Calculated properties

At the r2SCAN+rVV10 level, Sb2AsTe [R-3m] shows a bulk modulus of 66 GPa.
At the GGA-PBEsol level, WFeP (tungsten iron phosphide) [Pnma] shows a bulk modulus of 315 GPa.
According to r2SCAN+rVV10, In<sub>5</sub>Sn<sub>6</sub> intermetallic [C2/m] has a bulk modulus of 48 GPa.
At the r2SCAN+rVV10 level, CuPS<sub>3</sub> [P4<sub>2</sub>/mnm] shows a bulk modulus of 34 GPa.
At the r²SCAN level, LiMgAlSe<sub>3</sub> (lithium magnesium aluminum selenide) [Cc] shows a bulk modulus of 41 GPa.
According to r²SCAN, Li<sub>2</sub>IrSi<sub>3</sub> (lithium iridium silicide) [P6<sub>3</sub>/mmc] has a bulk modulus of 123 GPa.
At the r2SCAN+rVV10 level, AgAuTe (silver gold telluride) [C2/m] shows a bulk modulus of 40 GPa.
At the r²SCAN level, LiAlSi [F-43m] shows a bulk modulus of 67 GPa.
At the r2SCAN+rVV10 level, ordered GaTe<sub>0.25</sub>Se<sub>0.75</sub> [Cm] shows a bulk modulus of 29 GPa.
According to r2SCAN+rVV10, In3Se4 [C2/m] has a bulk modulus of 37 GPa.
According to r²SCAN, Ag<sub>2</sub>MgSnS<sub>4</sub> (silver magnesium tin sulfide) [P-42m] has a bulk modulus of 57 GPa.
At the r²SCAN level, Mg<sub>14</sub>CdZnO<sub>16</sub> (magnesium cadmium zinc oxide) [P4/mmm] shows a bulk modulus of 166 GPa.